## tetragonal ordered GaAs₀.₂Sb₀.₈ in P4/mmm, no. 123
DFT (PBE) results
N(E) within ~0.2 eV of E_F: 0.533 states/eV per atom

## orthorhombic Al2 O6 Sr1 Zr1 in Imm2, no. 44, at 3 GPa
PBE0@PBE results
computed smallest direct gap: 6.186 eV